{"compound": "Mg2Zn5STe6", "space_group": "R3m", "system": "neutral Te vacancy (site 2 of 6), 42-atom cell, from the pure elements", "method": "PET-OMAD-S (machine-learned potential)", "defect formation energy [eV]": 2.58}